| Compound | Symmetry | Case | Theory | Remark | Magnetization M [μB/atom] |
|---|---|---|---|---|---|
| rhombohedral LuCoMnO4 | R3m, No. 160 | -4.5% (0001) biaxial strain | WC | - | 0.95 |
| tetragonal Ni2TeO | P4/mmm, No. 123 | - | PBEsol | not the ground state | 0.24 |